Simulation summary

| Crystal | Symmetry | Case | Method | Remark | ω_max(Γ) [cm⁻¹] |
|---|---|---|---|---|---|
| B2 InY | Pm-3m | on the lattice of MgY | PBEsol | without LO-TO splitting | 123 |
| RbGeBr3 | Pm-3m | at 2 GPa | PW91 | without LO-TO splitting | 94 |
| O9Pb3Sn2Zr | Cm | - | PBEsol | without LO-TO splitting | 776 |
| Al4PAs2Sb | Pmm2 | on the lattice of Ga4PAs2Sb | GFN1-xTB (tight binding) | without LO-TO splitting | 353 |
| Ga4N3P | P-43m | - | r2SCAN | without LO-TO splitting | 565 |
| CaInN2Tl | Cm | - | PET-OMat-S (machine-learned potential) | without LO-TO splitting | 515 |
| marcasite FeTe2 | Pnnm | - | PET-OMat-S (machine-learned potential) | without LO-TO splitting | 257 |
| CdCl6Cs2Hg | Fm-3m | - | PBE | without LO-TO splitting | 256 |
| Sb3As | R-3m | +3% biaxial strain in the (0001) plane | LDA | without LO-TO splitting | 161 |
| hexagonal close-packed palladium | - | (10-10) in-plane biaxial strain of -2% | GFN1-xTB (tight binding) | without LO-TO splitting | 188 |
| NbTaW | Amm2 | - | MACE-MPA-0 (machine-learned potential) | without LO-TO splitting | 221 |
| AsBrNa4 | I4/mmm | (001) in-plane biaxial strain of -3% | PBE | doubtful; without LO-TO splitting | 226 |